## Tm-substituted polar orthorhombic HfO2 with Tm on 12.5% of cation sites and 3.12% of the O sites vacant to compensate it, zero external stress, single Hf28Tm4O62 SQS cell, concerted ferroelectric switching by O migration across the cation layers via Pbcm
DFT-LDA results
remark: not checked against measurements
activation barrier for ferroelectric switching: 178.3 meV per formula unit
energy of the switched state relative to the initial state, with the dopant sites unchanged: 17.9 meV per formula unit
half of the polarisation reversal 2P_s along the c-axis: 70.8 μC cm⁻²

## AlCl3/CoAl(110) adsorption system (Al/Co-terminated, precovered with 17.6 Co atoms nm⁻²), supercell area of 0.91 nm²
optB88-vdW//rev-vdW-DF2 results
remark: the same calculation in rev-vdW-DF2 missed its lab check on clean surfaces; an adsorbed state may be short-lived; it may split as it lands
adsorption energy, with more negative values meaning stronger binding: -2.21 eV

## GaSb, N atom occupying a Sb lattice site, neutral charge state, defect density 1×10²⁰ cm⁻³
PBEsol (partly with r2SCAN force constants) + T-matrix and Boltzmann transport results
remark: the same calculation in r2SCAN missed its lab check; the host's gap nearly or wholly closes in this functional; sensitive to a small gap between the defect's levels
lattice thermal conductivity at 300 K with defect scattering from the mass difference only: 22.5 W/m·K
LTC at 300 K with the defect modelled solely by changes in interatomic force constants: 20.3 W/m·K

## hydroxylated α-Al2O3(0001) with a bridging OH density of 15.3 nm⁻², band of the twist of CH2 bonded to C and Ru (mixed with the rock of CH3 bonded to C; rock of CH2 bonded to C and Ru; one mode per cell) at the reacting site after the step Ru(dmbd)(CO)3 → Ru(dmbd)(CO)2* + CO (dmbd = 2,3-dimethylbutadiene), 1.4 nm² surface cell
rev-vdW-DF2 results
remark: such values missed their lab check in r2SCAN+rVV10; the product may have lower forms
harmonic frequency ω: 1003 cm-1

## the reaction AlH2(hfac)* → AlH2* + hfac* on Cu(111), hfac: hexafluoroacetylacetonate
r2SCAN+rVV10//rev-vdW-DF2 results
remark: the same calculation in rev-vdW-DF2 missed its lab check; a bond is so stretched that an adsorbate may be little more than its pieces; DFT didn't follow the whole path
intrinsic activation energy of the surface step, from the adsorbed reactant: 1.71 eV

## hexagonal AlN in P63mc, No. 186, Al-site Ni at a c-type TSD, Burgers vector b = [0001], ξ ∥ [0001], most stable core structure found, defect spacing of 10.0 Å along the dislocation line
dielectric-dependent r2SCAN hybrid on r2SCAN geometries results
remark: the same calculation in r2SCAN missed its lab check in Si
binding energy to the dislocation in charge state -1 (positive = attractive): 1.70 eV

## amorphous In2O3, O atom (neighbours In at 2.00 Å (which has 4 O), In at 2.13 Å (6 O), In at 2.14 Å (6 O); 2.74 Å from the defect) at an O vacancy (charge +2; the missing O was bonded to 4 In; nearest metals In at 2.3 Å, In at 2.5 Å, In at 2.5 Å, In at 2.7 Å and In at 3.7 Å)
LAK with a full core hole on r2SCAN geometries results
remark: such values missed their lab check; a learned potential made the glass
O K-edge NEXAFS onset shift referenced to the same atom without the defect: -0.45 eV
O K-edge absorption centroid shift relative to the same atom without the defect: 0.13 eV

## GaN (wurtzite), Cr content 25% of cation sites, fully relaxed, single Ga36Cr12N48 SQS, single domain
HSE06 hybrid DFT results
remark: not checked against measurements; an electronic state is unsure
elastic stiffness constant C11: 271 GPa
elastic stiffness constant C12: 195 GPa
elastic stiffness constant C13: 120 GPa
elastic stiffness constant C33: 301 GPa
elastic stiffness constant C44: 79 GPa